Computed values

Task: estimate the DFT-PBEsol result for CdZnSn<sub>2</sub>O<sub>6</sub> in R3.
Answer: ΔE<sub>f</sub> -1.6 eV per atom